Simulation summary

Within PBEsol+DMFT, Cr$_{\mathrm{Mg}}^{0}$ in Mg$_{2}$CrMn$_{3}$S$_{8}$ (magnesium chromium manganese sulfide) (R-3m) (28-atom supercell) is found to have a maximum PM-phase persistent d-shell moment of 3.947 μB and a maximum instantaneous local moment of a d shell of 4.097 μB. Within HSE12, PtAgBi2 (P-3m1) is found to have a theoretical energy gap of 0.00 eV. Within PBEsol+D3(BJ), In$_{\mathrm{Mg}}$ (3-fold site) in intermetallic Ca$_{3}$Mg$_{7}$Zn$_{4}$ (C2/m) (substitution level 1/21) (remark: doubtful: it includes the strain energy of another functional's geometry) is found to have a substitution energy of -0.58 eV. A two-dimensional crystal of AuInTe$_{2}$ (gold indium telluride) (Pccm) (4 layers thick) was studied in HISS, where its ionization energy equals 6.08 eV. intermetallic Pt$_{3}$Pd$_{2}$Zn$_{4}$ (P-3m1) was studied in r2SCAN, where its DOS within ~0.2 eV of E$_{F}$ equals 0.261 states/eV per atom. The (11-20) surface of La3Pd2Ag (R-3c) (11.5 Å film) was studied in r2SCAN+D3(BJ)-ATM, where its DOS within ~0.2 eV of E$_{F}$ equals 0.963 states/eV per atom. Within TM, Vac$_{\mathrm{Ca}}^{0}$ in intermetallic CaLa$_{2}$Pd$_{2}$ (P4/mbm) (30-atom supercell) is found to have a DOS within ~0.4 eV of E$_{F}$ of 0.859 states/eV per atom. Vac$_{\mathrm{Zr}}^{0}$ (13-fold site) in intermetallic Zr$_{4}$PdAg (P4/mmm) (24-atom supercell) was studied in SCAN+rVV10, where its DOS within ~0.4 eV of E$_{F}$ equals 0.757 states/eV per atom. Within r2SCAN, Sn$_{2}$PtSe$_{6}$ (tin platinum selenide) (P-31m) is found to have an electron effective mass m* of 0.51 m₀. Cu substituting for Pd (5-fold site) in MgPd4Sn2 (R-3m) (1 in 16) was studied in r2SCAN+rVV10, where its substitution energy equals 1.00 eV. Within PBEsol, the (010) surface of W7Ag (Cmmm) (8.9 Å film) is found to have a surface energy per unit area of 3.12 J/m2. Within SCAN, Ta substituting for Te in TeO3 (R-3c) (25% Ta) is found to have a total spin moment per cell of 1 μB and a max. atomic spin moment m$_{s}$ of 0.133 μB. O$_{\mathrm{N}}$ in Hf$_{4}$TiCN$_{4}$ (I4/m) (substitution level 1/16) was studied in r2SCAN, where its unit cell dimension a equals 7.143 Å, its lattice parameter c equals 4.481 Å, its average of the 6 shortest interatomic distances from the doping site equals 2.346 Å and its relative change in mean atomic volume equals 0.170 %. intermetallic Sc$_{2}$Zn$_{2}$Sn (P4/mbm) was studied in LDA, where its theoretical energy gap equals 0.00 eV. La$_{2}$IrRhB$_{2}$N$_{2}$ (P-4m2) was studied in PBEsol, where its C$_{33}$ equals 328.5 GPa, its C$_{44}$ equals 70.46 GPa, its Hill-averaged Poisson ratio equals 0.320, its polycrystalline longitudinal sound velocity equals 5.601 km/s, its v$_{t}$ (polycrystal) equals 2.881 km/s and its Debye characteristic temperature from elastic data equals 400.3 K. Cd$_{\mathrm{Ni}}$ in SrLaNiO$_{4}$ (strontium lanthanum nickel oxide) (I4mm) (substitution level 1/5) was studied in HSE06 (remark: doubtful: it includes the strain energy of another functional's geometry), where its substitution energy equals 2.28 eV. Within r2SCAN, the intermetallic Mg$_{2}$YAg(110) surface (F-43m) (thickness t = 7.4 Å) is found to have an electron work function of 3.62 eV. Cu$_{\mathrm{Ru}}$ (next to 6 Ru and 8 V) in intermetallic V$_{2}$Ru$_{3}$Zn (P4/mmm) (substitution level 1/12) was studied in PBEsol, where its DOS within ~0.4 eV of E$_{F}$ equals 0.562 states/eV per atom. Nb$_{4}$WGe$_{3}$ (niobium tungsten germanide) (I4/mcm) was studied in PET-OMat-S (machine-learned potential) (remark: without LO-TO splitting), where its highest-frequency Γ mode without LO–TO splitting equals 296 1/cm. Within r2SCAN, Ru$_{\mathrm{In}}$ in InN (indium nitride) (substitution level 1/24) is found to have a theoretical largest spacing between adjacent energy levels near the Fermi level of 0.321 eV and a theoretical E$_{LUMO}$ − E$_{HOMO}$ of 0.000 eV. In experiments on undoped InN (P63mc), the band gap is 0.7 eV (approximate). Within SOGGA, Sc$_{8}$Pd$_{4}$AgHgIn$_{2}$ (P2/m) is found to have a DOS within ~0.4 eV of E$_{F}$ of 0.828 states/eV per atom and an alloy formation enthalpy from the R-3m parent compounds Sc$_{4}$Pd$_{2}$AgIn and Sc$_{4}$Pd$_{2}$HgIn of 0.162 meV/atom. P$_{\mathrm{O}}$ in H$_{2}$MnOCl$_{2}$ (Pnma) (12.5% P doping) was studied in HSE06, where its theoretical largest spacing between adjacent energy levels near the Fermi level equals 2.755 eV, its theoretical E$_{LUMO}$ − E$_{HOMO}$ equals 2.755 eV and its total spin moment per cell equals 39 μB. Within r2SCAN, the melilite-type Ba$_{2}$CuGe$_{2}$O$_{7}$(100) surface (thickness t = 8.5 Å) is found to have a max. atomic spin moment m$_{s}$ of 0.577 μB. the AlB$_{2}$As$_{3}$(100) surface (I-4m2) (thickness t = 8.9 Å) was studied in TASK (remark: doubtful), where its electron work function equals 4.53 eV. Within HSE06, the (110) surface of V2RhPd2 (I4/mmm) (3.8 Å film) is found to have a theoretical energy gap of 0.00 eV. the intermetallic Pt$_{4}$Ni$_{5}$(100) surface (I4/mmm) (thickness t = 11.7 Å) was studied in HSEsol, where its theoretical energy gap equals 0.00 eV. Within r2SCAN, the intermetallic La$_{4}$YAu$_{5}$(110) surface (P4/mmm) (thickness t = 7.8 Å) is found to have an average nearest-neighbor distance of 3.093 Å, a height difference between the highest and lowest nuclei in the film of 5.385 Å and a shortest interatomic contact of 2.918 Å. Se$_{\mathrm{Sb}}$ (site 4 of 5) in In$_{7}$PAsSb$_{5}$ (P1) (substitution level 1/10) was studied in r2SCAN+rVV10 (remark: doubtful), where its substitution energy equals -0.27 eV. Within BEEF-vdW, Vac$_{\mathrm{In}}^{0}$ (next to 3 As and 1 Sb) in In$_{4}$NAs$_{2}$Sb (R3m) (32 atoms per supercell, pure elements as reference) (remark: doubtful: it includes the strain energy of another functional's geometry) is found to have a ΔE$_{f}$ of 1.18 eV. Within HSE06, Y5IrZn4 (P4/mmm) (remark: doubtful: it includes the strain energy of another functional's geometry) is found to have a formation energy from the elements of -0.51 eV atom⁻¹. Within LDA, the intermetallic YNiSn(10-10) surface (P-62m) (thickness t = 12.5 Å) (remark: doubtful: it includes the strain energy of another functional's geometry) is found to have a surface energy per unit area of 1.63 J/m2. Within PBEsol+DMFT, tetragonal spinel GeCu$_{2}$O$_{4}$ (remark: not the ground state) is found to have a maximum PM-phase persistent d-shell moment of 0.856 μB and a maximum instantaneous local moment of a d shell of 0.940 μB.